Simulation summary

r²SCAN+U shifted to the HSE06 gap run on orthorhombic RbCdMoF6 in Imma finished: refractive index at 589 nm (along a) = 1.51, refractive index at 589 nm (along b) = 1.50, refractive index at 589 nm (along c) = 1.51
r²SCAN shifted to the HSE06 gap run on Na2PtRh2O6 in C2/m finished: refractive index at 589 nm (perpendicular to the ab plane) = 2.09, refractive index at 589 nm (along b) = 2.56, refractive index at 589 nm (along a) = 2.56